First-principles data

Compound	Symmetry	Case	Functional	Remark	Result
Ca$_{2}$SrTe$_{3}$	P-3m1, no. 164	-	PET-OMAD-S (machine-learned potential)	-	bulk modulus 35 GPa
AlSc$_{4}$YN$_{6}$	Pmmm, no. 47	titanium-on-scandium substitution (site 2 of 2), site fraction 1/8	hybrid DFT (HSE06)	-	calculated widest gap near the Fermi level 0.827 eV; calculated gap between filled and empty levels 0.000 eV
Al$_{3}$InPAs$_{3}$	Pmm2, no. 25	zinc-on-indium substitution, site fraction 1/4	DFT (r2SCAN)	-	substitution energy 0.7 eV
AuCu$_{2}$La	Cmcm, no. 63	-	DFT-PBEsol	-	formation energy -0.3 eV/atom
In$_{2}$AgMnSe$_{4}$	I-42m, no. 121	-	v2-sregTM	-	density of states within about 0.4 eV of the Fermi level 0.311 states/eV per atom; spin polarisation near the Fermi level -48.99 %; largest spin moment on one atom 4.034 μB
Fe2CoSnN	P4/mmm	neutral Co vacancy, 30-atom cell, from the pure elements	r2SCAN+rVV10	doubtful: it includes the strain energy of another functional's geometry	formation energy -0.3 eV
GaCrMn	Fmm2, no. 42	-	DFT (r2SCAN)	-	density 8.301 g/cm³; mean distance to the nearest neighbour 2.415 Å; mean distance from Mn to its 8 nearest neighbours 2.447 Å; mean distance from Cr to its 8 nearest neighbours 2.459 Å
CuAg$_{8}$	-	film with its surfaces parallel to the (100) planes, roughly 9 Å in thickness, a {731} face of the cubic parent, outermost silver substituted with gold	DFT-PBEsol	-	work function 4.7 eV
TiRhCuSn	F-43m	(110) surface, 8.8 Å film	DFT-PBEsol	-	work function 4.4 eV
Rh$_{2}$Ti	-	film with its surfaces parallel to the (010) planes, ~12 Å thick, outermost Ti replaced by Hf	DFT-PBEsol	-	work function 4.7 eV
Ga$_{2}$Zn$_{2}$Ca$_{2}$Sr	R-3m, no. 166	neutral native gallium interstitial, 28-atom simulation cell	BLYP	-	density of states within about 0.4 eV of the Fermi level 0.424 states/eV per atom
RhLa$_{2}$MgO$_{6}$(010) surface	P2$_{1}$/c, no. 14	slab thickness = 11.2 Å	hybrid DFT (HSE06)	-	calculated band gap 1.4 eV
Sn3Pt2S10	C2/m	Br substituting for S (site 1 of 5), 1 in 30	r2SCAN+rVV10	-	substitution energy 0.5 eV
Na3CrCl6	P-31c	-	MS1	-	largest spin moment on one atom 2.904 μB
InAg$_{2}$MgBa(100) surface	I-4m2, no. 119	slab thickness = 6.8 Å	GAM	doubtful	density of states within about 0.2 eV of the Fermi level 0.516 states/eV per atom
CoTiP(001) surface	Pnma, no. 62	slab thickness = 10.2 Å	DFT-PBEsol	-	work function 3.8 eV
Cu$_{6}$Au$_{5}$Pt(001) surface	Immm, no. 71	slab thickness = 17.7 Å	HSE03	-	work function 4.7 eV
BaMg2Ag4Zn	R-3m	Au substituting for Ag (13-fold site), 1 in 16	DFT-PBEsol	-	density of states within about 0.4 eV of the Fermi level 0.426 states/eV per atom
TiCu$_{3}$LiTe$_{4}$	P-43m, no. 215	neutral lithium-on-titanium antisite, supercell size: 36 atoms, reference: pure elements	DFT (LDA)	doubtful: it includes the strain energy of another functional's geometry	formation energy 1.9 eV
Cs2PbF2Cl2	I4/mmm	(100) surface, 12.2 Å film	hybrid DFT (HSE06)	-	surface energy 0.2 J/m2
Cu$_{2}$Ca$_{2}$PAs(11-20) surface	P-6m2, no. 187	slab thickness = 8.1 Å	DFT (r2SCAN)	-	electron affinity 2.8 eV
InAl2As3	Cmc21	-	DFT (r2SCAN)	-	lattice constant a 12.30 Å; lattice constant b 7.103 Å; lattice constant c 6.742 Å
WP2	C2/m	V substituting for W, 25% V	PBEsol+DMFT	-	largest lasting moment of a d shell in the paramagnet 0.250 μB; largest instantaneous moment of a d shell 1.811 μB
Pd$_{9}$SrBa$_{2}$	C2/m, no. 12	-	r2SCAN+SOC	doubtful: the average over energy may be far from the value at the Fermi level itself, and can even change the other way	density of states within about 0.4 eV of the Fermi level 0.647 states/eV per atom
D019 Ti3Sn	P63/mmc	-	hybrid DFT (HSE06)	-	density of states within about 0.4 eV of the Fermi level 0.769 states/eV per atom
Y6Bi5Te	C2/m	(010) surface, 19.8 Å film	DFT-PBEsol	-	work function 3.8 eV
LaBaO	P4/nmm, no. 129	neutral lanthanum-on-barium antisite, 24-atom simulation cell	HSEsol	-	density of states within about 0.4 eV of the Fermi level 0.918 states/eV per atom
Cu$_{3}$Au$_{2}$(0001) surface	R-3m, no. 166	slab thickness = 7.1 Å	DFT-PBEsol	doubtful	work function 4.8 eV
FeSn	-	(10-11) film, about 8 Å thick, with Pb for the outermost Sn	DFT (r2SCAN)	doubtful	work function 4.1 eV
Pd4Ag	R-3m	(10-11) surface, 9.5 Å film	DFT (r2SCAN)	-	surface energy 1.6 J/m2
ZnTlLiSe$_{2}$(010) surface	C2/m, no. 12	slab thickness = 4.1 Å	HSE12+SOC	-	calculated band gap 3.1 eV
Ba3CaSr2Fe2O12	P-4	-	PBEsol+DMFT	-	largest lasting moment of a d shell in the paramagnet 2.571 μB; largest instantaneous moment of a d shell 2.919 μB